Compound	Space group	Case	Theory	Remark	Formation energy [eV]
CdHg6Te7	Cm	neutral Hg vacancy (V_Hg) (site 6 of 6), 42-atom simulation cell, with respect to the elemental phases	DFT (r2SCAN)	-	1.6
SnGe6STe6	Cm	neutral Ge vacancy (site 5 of 6), 42-atom cell, from the pure elements	r2SCAN+rVV10	doubtful	0.4
YSc2AlC	P4/mmm	neutral Y antisite on the Al site (Y_Al), 30-atom simulation cell, with respect to the elemental phases	BEEF-vdW	doubtful: it includes the strain energy of another functional's geometry	3.3
Ni12P5	P-1	neutral interstitial P (P_i), phosphorus-rich, 34 atoms/cell	r2SCAN+rVV10	-	2.5
C15 PuRu2	-	neutral Ru antisite on the Pu site (Ru_Pu), ruthenium-rich, 24 atoms/cell	MACE-MPA-0 (machine-learned potential)	-	1.6
Hf3Ti2In3	P6_3/mcm	neutral Hf antisite on the Ti site (Hf_Ti), 32-atom simulation cell, with respect to the elemental phases	DFT (r2SCAN)	-	0.1
TiFe2Al	Fm-3m	neutral Al vacancy, 32-atom cell, from the pure elements	MACE-MPA-0 (machine-learned potential)	-	4.3
CaMg3Al8	P3m1	neutral Al vacancy (V_Al) (site 3 of 4), 36-atom simulation cell, with respect to the elemental phases	hybrid DFT (HSE06)	doubtful: it includes the strain energy of another functional's geometry	0.7
HfTi4N4	I4/m	neutral Ti vacancy, 36-atom cell, from the pure elements	hybrid DFT (HSE06)	doubtful: it includes the strain energy of another functional's geometry	3.2
In4Al2P5Sb	P1	neutral In vacancy (V_In) (site 3 of 4), 48-atom simulation cell, with respect to the elemental phases	DFT (PBEsol)	doubtful	3.9
LaPSe	Pnma	neutral Se vacancy (V_Se), 24-atom simulation cell, with respect to the elemental phases	hybrid DFT (HSE06)	doubtful: it includes the strain energy of another functional's geometry	2.9
Sr2Ag2ZrS5	C2/m	neutral Sr vacancy, 30-atom cell, from the pure elements	DFT (r2SCAN)	-	6.2